Fe2Co3Ga [P-3m1] by r2SCAN meta-GGA -> root-mean-square Fermi velocity 8.06 10⁵ m/s, plasma frequency along a 5.62 eV, plasma frequency along b 5.62 eV, plasma frequency along c 4.85 eV
rhombohedral Mo2FeAl3 [R-3m] by r2SCAN meta-GGA -> root-mean-square Fermi velocity 3.60 10⁵ m/s, plasma frequency along a 3.87 eV, plasma frequency along b 3.87 eV, plasma frequency along c 3.27 eV
rhombohedral Sc2CuAl3 [R-3m] by r2SCAN meta-GGA -> root-mean-square Fermi velocity 4.82 10⁵ m/s, plasma frequency along a 4.64 eV, plasma frequency along b 4.64 eV, plasma frequency along c 5.10 eV
orthorhombic Ta3Ni4Si2 [Cmcm] by r2SCAN meta-GGA -> root-mean-square Fermi velocity 1.56 10⁵ m/s, plasma frequency along a 1.47 eV, plasma frequency along b 1.55 eV, plasma frequency along c 2.29 eV
LaAl2 [P6/mmm] by r2SCAN meta-GGA -> root-mean-square Fermi velocity 5.15 10⁵ m/s, plasma frequency along a 4.10 eV, plasma frequency along b 4.10 eV, plasma frequency along c 2.98 eV
orthorhombic Hf3ZrNi4 [Pmm2] by r2SCAN meta-GGA -> root-mean-square Fermi velocity 4.00 10⁵ m/s, plasma frequency along a 4.13 eV, plasma frequency along b 3.37 eV, plasma frequency along c 3.40 eV
RaAl4 [I4/mmm] by r2SCAN meta-GGA -> root-mean-square Fermi velocity 7.17 10⁵ m/s, plasma frequency along a 4.11 eV, plasma frequency along b 4.11 eV, plasma frequency along c 2.03 eV
trigonal TiRh3Al2 [P-3m1] by r2SCAN meta-GGA -> root-mean-square Fermi velocity 3.16 10⁵ m/s
orthorhombic WTcIr2 [Cmcm] by r2SCAN meta-GGA -> root-mean-square Fermi velocity 5.56 10⁵ m/s, plasma frequency along a 4.51 eV, plasma frequency along b 4.93 eV, plasma frequency along c 6.19 eV
cubic Ru2AlSi [Fm-3m] by r2SCAN meta-GGA -> root-mean-square Fermi velocity 7.30 10⁵ m/s, plasma frequency along a 6.69 eV, plasma frequency along b 6.69 eV, plasma frequency along c 6.69 eV
Y3Ni2Cu9 [Immm] by r2SCAN meta-GGA -> root-mean-square Fermi velocity 4.32 10⁵ m/s
hexagonal Hf2CuAl3 [P6_3/mmc] by r2SCAN meta-GGA -> root-mean-square Fermi velocity 3.71 10⁵ m/s, plasma frequency along a 2.91 eV, plasma frequency along b 2.91 eV, plasma frequency along c 4.21 eV
tetragonal Ru5ZnAl7 [P4/nmm] by r2SCAN meta-GGA -> root-mean-square Fermi velocity 5.92 10⁵ m/s, plasma frequency along a 4.97 eV, plasma frequency along b 4.97 eV, plasma frequency along c 1.28 eV
CaCu5-type LaNi5 by r2SCAN meta-GGA -> root-mean-square Fermi velocity 3.45 10⁵ m/s, plasma frequency along a 3.68 eV, plasma frequency along b 3.68 eV, plasma frequency along c 4.43 eV
Cu3Au-type ZrIr3 by r2SCAN meta-GGA -> root-mean-square Fermi velocity 6.04 10⁵ m/s, plasma frequency along a 6.13 eV, plasma frequency along b 6.13 eV, plasma frequency along c 6.13 eV
cubic Mg3Mo2Al18 [Fd-3m] by r2SCAN meta-GGA -> root-mean-square Fermi velocity 2.79 10⁵ m/s, plasma frequency along a 1.85 eV, plasma frequency along b 1.85 eV, plasma frequency along c 1.85 eV
tetragonal ThRu2Si2 [I4/mmm] by r2SCAN meta-GGA -> root-mean-square Fermi velocity 5.50 10⁵ m/s, plasma frequency along a 3.59 eV, plasma frequency along b 3.59 eV, plasma frequency along c 5.92 eV
WRu6Si [P-6m2] by r2SCAN meta-GGA -> root-mean-square Fermi velocity 2.64 10⁵ m/s, plasma frequency along a 3.17 eV, plasma frequency along b 3.17 eV, plasma frequency along c 3.61 eV